| formula | symmetry | case | functional | remark | result |
|---|---|---|---|---|---|
| ScSeCl | - | neutral Se vacancy in a sheet, 36-atom cell | HSE | doubtful | net spin magnetisation per cell 0.000 μ_B |
| MoSTe | P3m1 | I substituting for S (site 1 of 3), 1 in 12 | HSE06+D3(BJ) | doubtful: it includes the strain energy of another functional's geometry | substitutional energy 1.80 eV |
| K2Pd3Te4 | Fmmm | (001) surface, 6.7 Å film | mTASK | - | CBM depth below vacuum 1.96 eV |
| Cd$_{2}$Zn$_{5}$S$_{7}$ | Cm | Sb incorporated on the Cd sublattice (site 1 of 2), 1/4 substitution | HSE | doubtful | calculated width of the largest electronic gap close to E$_{F}$ 1.199 eV |
| HfAuN | R$\bar{3}$m | - | GGA-PBEsol | - | second-order elastic constant C$_{44}$ 60.65 GPa; ν$_{VRH}$ 0.355; longitudinal acoustic velocity (polycrystalline average) 3.990 km s⁻¹; polycrystalline transverse sound velocity 1.890 km s⁻¹; elastic Debye temperature θ$_{D}$ 251.6 K |
| BaNb2O6 | Pbam | Ru substituting for Nb, 1 in 8 | vdW-DF2 | doubtful: it includes the strain energy of another functional's geometry | substitutional energy 7.24 eV |
| Zr$_{5}$Sb$_{3}$Se | P6$_{3}$/mcm | - | r²SCAN | - | density of states N(E) averaged over approximately E$_{F}$ ± 0.4 eV 0.558 states/eV per atom |
| ordered K$_{1.5}$Na$_{1.5}$Sb | Cm | - | GGA-PBEsol | - | volume 34.9 Å³ per atom |